{"formula": "Sc at the Σ9 (221)[1-10] symmetric tilt grain boundary in fcc Cu", "case": "1.3 solute atoms per nm²", "xc": "RPBE", "remark": "the same calculation in r2SCAN missed its lab check", "segregation energy from its most stable site in bulk Cu (negative if bound) (most stable site) [eV]": -0.51}